formula & case & method & remark & average interatomic distance in the bonds that stretch [Å] \\
\hline
β-Si3N4(0001) with surface densities of 6.0 nm⁻² for NH2 and 6.0 nm⁻² for NH & band of the C-C stretch of CH bonded to two C and Ru (mixed with the bend of CH bonded to two C and Ru; the higher in wavenumber of 2 such; one mode per cell) at the reacting site after the step Ru(chd)(CO)3 → Ru(chd)(CO)2* + CO (chd = 1,3-cyclohexadiene), 1.5 nm² per periodic cell & GGA-PBEsol & the product may have lower forms & 1.428 \\